Calculated properties

When Nb3CuRbCl9 (P-1, triclinic) is calculated with r2SCAN, the electron density-of-states effective mass is 16 m_0, the effective density of states at the conduction band edge at 300 K is 1.6e+21 per cm³, the ΔE to next CB is 0.00 eV, the hole effective mass is 33 m_0, the mdh* is 15 m_0 and the hole effective density of states (Nv) at 300 K is 1.4e+21 per cm³.
When La4Se5S (Immm) is calculated with r²SCAN+rVV10, the hole effective mass along the c axis is 0.82 m_0, the mh* along b is 0.93 m_0 and the a-axis hole effective mass is 1.9 m_0.
We ran r2SCAN on Rh2Mg9Ba (I4_1/amd, tetragonal) and found that its color coordinate L* is 84, its CIE a* is 1, its CIELAB yellow-blue coordinate b* is 0.00 and its CIELAB chroma is 1.
We ran r2SCAN on BeAg2GeO4 (I-4, tetragonal) and found that its shortest Be–O bond length is 1.64 Å, its shortest Ge–O bond length is 1.76 Å and its shortest Ag–O bond length is 2.39 Å.